| compound | symmetry | method | plasma frequency [eV] | rms Fermi velocity [×10⁵ m/s] | resistivity times mean free path [×10⁻¹⁶ Ω m²] | lowest plasma frequency [eV] | highest plasma frequency [eV] | resistivity times mean free path along best axis [×10⁻¹⁶ Ω m²] |
|---|---|---|---|---|---|---|---|---|
| tetragonal Y2IrAuC | #123 | DFT (r2SCAN) | 4.27 | 6.57 | 18.7 | 4.19 | 4.41 | 16.5 |